| Crystal | Case | Functional | Remark | Result |
|---|---|---|---|---|
| EtCp adsorbed on Si-terminated NiSi2(111) precovered with 13.0 Si per nm² | 1.15 nm² cell | rev-vdW-DF2 | - | nearest-neighbour C_ads–Si_surf distance 1.95 Å; largest C-C bond length inside the adsorbate 1.58 Å |
| CH3NCH2 adsorbed on Si-terminated TaSi2(10-12) precovered with 11.8 Si per nm² | 1.53 nm² cell | rev-vdW-DF2 | - | nearest-neighbour C_ads–Si_surf distance 1.92 Å; nearest-neighbour N_ads–Si_surf distance 1.72 Å; max. C-H bond length (adsorbate) 1.11 Å; C–N bond length in the adsorbate 1.46 Å |
| CH₃ adsorbate on the silicon-terminated (101̄2) face of NbSi₂ already covered by 15.6 additional silicon atoms per square nanometer | periodic surface cell of 1.53 square nanometres | rev-vdW-DF2 | the surface itself rearranges; the layer rearranges into a lower form than its reference; an adsorbed state may be short-lived; the layer has a lower arrangement that the search missed; the layer is metastable | nearest-neighbour C_ads–Si_surf distance 1.89 Å; C–H bond length in the adsorbate 1.10 Å |